With ωB97M-V without VV10//ωB97X-D3(BJ), we obtain for gaseous CBr2I (name: dibromoiodomethyl radical) a dipole moment of 0.34 D.
Calculations on an O atom (bonded to 3 In and 1 Zn at 2.02 to 2.24 Å) in amorphous In-Ga-Zn oxide (In:Ga:Zn = 5:1:3) (defect-free, quenched sample 4) with r2SCAN (remark: such values missed their lab check; a learned potential made the glass) yield a C_Q(¹⁷O) of 1.38 MHz and a η_Q of 0.85.